First-principles data

[DFT-r2SCAN] CoV₂Se₄ [C2/m]: density = 5.98 g/cm³, energy above competing phases = 19 meV/atom, cohesive energy = 4.25 eV/atom
[DFT-r2SCAN] Ba₃SnS [Cmcm]: formation energy = -1.3 eV per atom
[DFT-r2SCAN] Li₄ZnGa₂ [R3̄m]: volume = 15 Å³ per atom
[r²SCAN+U] perovskite calcium manganate [Pnma]: density = 4.61 g/cm³, energy above competing phases = 12 meV/atom
[r²SCAN+U] Cd₂FeNbO₆ [R3]: magnetic moment = 0.0 μB per atom
[HSE06, with r²SCAN's spin-orbit correction] BaInGaS₄ [I4̄], wavelength: 266, thickness: 1200, diameter: 40, bias: 3, gap: HSE06, bands: semilocal: theoretical band gap in the photodiode = 3.38 eV
[r²SCAN+DMFT at 600 K with a fixed double counting] ScMn2Pd9 [P4/mmm]: resistivity's change with a tenth of the assumed scattering rate = 42 %, paramagnet's electronic thermal conductivity at 600 K by DMFT = 20.3 W/(m K)
[DFT-r2SCAN] lithium metaantimonate (LiSbO₃) [Pnna]: bulk modulus = 116 GPa
[r²SCAN+rVV10] tantalum trisulphide (TaS₃) [P2₁/m]: plasma frequency along a = 8.16 eV, plasma frequency along b = 3.36 eV, plasma frequency along c = 1.71 eV, highest plasma frequency of any direction = 8.16 eV
[PBEsol, with HSE06's band energies] WMoTe₄ [P6̄m2], carriers: holes: acoustic phonons' share of the holes' resistance, to the nearest 5% = 5 %, holes' density-of-states mass on HSE06's bands = 0.59 mₑ
[DFT-r2SCAN] Sc₇S₈ [Fm3̄m]: formation energy = -2.2 eV per atom
[DFT-HSE06] GeW₂S₆ [P3̄m1]: theoretical least direct gap = 1.97 eV
[DFT-r2SCAN] Ag₂MgF₈ [P2₁/c]: bulk modulus = 33 GPa
[DFT-r2SCAN] KBa₃Ta₄O₁₂(210) [Im3̄m]: surface energy = 1.5 J/m²
[DFT-r2SCAN] ZnGa₂GeN₄ [Pmn2₁], temperature: 300: lattice thermal conductivity along c at 300 K by the Boltzmann equation in r2SCAN = 95.45 W/(m K)
[Boltzmann equation in r²SCAN+rVV10] barium diselenide (BaSe₂) [C2/c], temperature: 300: mean lattice thermal conductivity at 300 K by the Boltzmann equation in r2SCAN = 1.82 W/(m K), lattice thermal conductivity in its worst direction at 300 K by the Boltzmann equation in r2SCAN = 1.50 W/(m K), ratio of the best direction's lattice thermal conductivity to the worst's at 300 K by the Boltzmann equation in r2SCAN = 1.48, mean width of the phonons, as a share of their frequency, at 300 K by the Boltzmann equation in r2SCAN = 2.84 %, share of the lattice thermal conductivity that is tunnelling between modes at 300 K by the Boltzmann equation in r2SCAN = 6.09 %